Simulation summary

When ZnTe (F-43m) is measured, the band gap is 2.26 eV (298 K). Calculations on ZnTe [P42/mnm] with DFT-HSE06 yield a calculated energy band gap of 2.25 eV. With DFT-PBEsol, we obtain for a neutral Al monovacancy (next to 5 Al, 4 Co and 1 Sc) in tetragonal ScCo4Al8 [I4/mmm] (26-atom host supercell) (remark: doubtful: it relaxed to a cell whose proportions differ from the given one's by over 8%) a DOS within ~0.4 eV of EF of 0.729 states/eV per atom. With PBEsol+D3(BJ), we obtain for Cs6GaBAs4 [C2] an effective mass of electrons of 0.31 m_0. Calculations on a substitutional vanadium impurity at the Mo site in monoclinic strontium molybdate [P2_1/c] (1 out of 4) with DFT-PBEsol yield a net spin magnetization integrated over the cell of 1 Bohr magnetons and a largest atomic spin magnetic moment of 0.334 Bohr magnetons. With DFT-r2SCAN, we obtain for a neutral Ga monovacancy (site 6 of 8) in a sheet of ordered GaTe0.5Se0.25S0.25 (32-atom host supercell) a thickness between the outermost atoms of 5.483 angstrom, an average outward displacement of the defect's nearest neighbors of -0.203 angstrom and a largest displacement magnitude among host-lattice atoms of 1.237 angstrom. With DFT-r2SCAN, we obtain for a neutral Sc monovacancy in orthorhombic ScGaAlN3 [Cmc2_1] (24-atom host supercell) an average outward displacement of the defect's nearest neighbors of 0.189 angstrom and a largest displacement magnitude among host-lattice atoms of 0.548 angstrom. With SevenNet-l3i5 (machine-learned potential), we obtain for a neutral Pt vacancy (next to 10 Pt and 2 Sc) in ScPt7 [Fm-3m] (32-atom cell, Pt-rich) a formation energy of 1.09 eV. Calculations on O substituting for N (site 3 of 3) in Ga4N3P [Pm] (1 in 12) with vdW-DF2 (remark: doubtful: it includes the strain energy of another functional's geometry) yield a ΔE_sub of -2.12 eV.